Simulation summary

## β-trisilicon tetranitride, C at an interstitial site (C(i)), charge -1, spin 1/2, about Cs symmetry, nucleus: N with 3 Si at 1.69 to 1.78 Å, 2.48 Å from the atom with the most spin, mean of 2 alike
hybrid DFT (HSE06) results
N_p↑ − N_p↓ in the atom's PAW sphere: 0.022 electrons

## α-quartz silicon(IV) oxide, F–F defect pair (FO–FO), charge -1, spin 1/2, about C1 symmetry, nucleus: O with 2 Si at 1.59 to 1.68 Å, 3.71 Å from the atom with the most spin
hybrid DFT (HSE06) results
remark: this charge is never the stable one
N_p↑ − N_p↓ in the atom's PAW sphere: 0.035 electrons

## alpha-aluminium oxide in R-3c, substitutional Y on the Al site (YAl), charge +1, spin 1/2, about C1 symmetry, nucleus: O with 3 Al at 1.86 to 1.95 Å and 1 Y at 2.14 Å, 2.25 Å from the atom with the most spin
hybrid DFT (HSE06) results
N_p↑ − N_p↓ in the atom's PAW sphere: 0.172 electrons

## monoclinic hafnium dioxide in P2_1/c, substitutional Fe on the Hf site (FeHf), charge -2, spin 2, about C1 symmetry, nucleus: O with 2 Hf at 1.96 to 2.05 Å and 1 Fe at 2.09 Å, 2.09 Å from the atom with the most spin
hybrid DFT (HSE06) results
N_p↑ − N_p↓ in the atom's PAW sphere: 0.026 electrons

## InGaZnO4 in P2/m, Tc on Ga's site, Ga and Zn ordered in rows, charge +2, spin 1, about Cs symmetry, nucleus: O with 1 Tc at 1.78 Å and 2 Zn at 2.09 Å, 1.78 Å from the atom with the most spin
hybrid DFT (HSE06) results
N_p↑ − N_p↓ in the atom's PAW sphere: 0.070 electrons

## zincite (zinc monoxide), Cu–vacancy defect pair (CuZn–VZn), charge -2, spin 1/2, about Cs symmetry, nucleus: O with 3 Zn at 1.95 to 1.96 Å and 1 Cu at 2.08 Å, 2.08 Å from the atom with the most spin, mean of 2 alike
hybrid DFT (HSE06) results
N_p↑ − N_p↓ in the atom's PAW sphere: 0.032 electrons

## bixbyite indium sesquioxide in Ia-3, Mg–vacancy defect pair (MgIn–VIn), charge 0, spin 1, on the In site with 6 O at a mean 2.18 Å and the In site with 6 O at a mean 2.19 Å, about C1 symmetry, nucleus: O with 3 In at 2.06 to 2.15 Å, 3.61 Å from the atom with the most spin
hybrid DFT (HSE06) results
N_p↑ − N_p↓ in the atom's PAW sphere: 0.023 electrons

## sinoite (disilicon dinitride oxide), substitutional B on the Si site (BSi), charge 0, spin 1/2, about C1 symmetry, nucleus: N with 3 Si at 1.71 to 1.75 Å, 2.83 Å from the atom with the most spin
hybrid DFT (HSE06) results
N_p↑ − N_p↓ in the atom's PAW sphere: 0.023 electrons

## wurtzite AlN in P63mc, Si on Al's site, charge 0, spin 1/2, about Cs symmetry, nucleus: N with 4 Al at 1.87 to 1.88 Å, 3.52 Å from the atom with the most spin
hybrid DFT (HSE06) results
remark: this charge is never the stable one
N_p↑ − N_p↓ in the atom's PAW sphere: 0.014 electrons

## wurtzite gallium mononitride in P6_3mc, F–F defect pair (F(i)–F(i)), charge -1, spin 1/2, about Cs symmetry, nucleus: N with 3 Ga at 1.90 to 1.96 Å, with the most spin
hybrid DFT (HSE06) results
N_p↑ − N_p↓ in the atom's PAW sphere: 0.552 electrons